DFT results

PET-OMat-S (machine-learned potential) predicts that CuTaZrHf (I4/mmm) (remark: doubtful: the cell and its end members may not have kept one structure) has an energy of mixing ΔE_mix (reference states: HfZr2Cu and HfTa2Cu, both in space group P4/mmm) of 18.68 meV/atom.